Calculated properties

compound & space group & theory & remark & maximum zone-center phonon frequency (no LO-TO splitting) [cm⁻¹] \\
\hline
cubic AlLa6Mg22 & Fm-3m & r2SCAN meta-GGA & without LO-TO splitting & 303 \\
β-ditantalum nitride & - & r2SCAN meta-GGA & without LO-TO splitting & 618 \\
monoclinic B4H16KYb & C2/c & r2SCAN meta-GGA & without LO-TO splitting & 2589 \\
cubic As6Ir7Mg4 & Im-3m & r2SCAN meta-GGA & without LO-TO splitting & 281 \\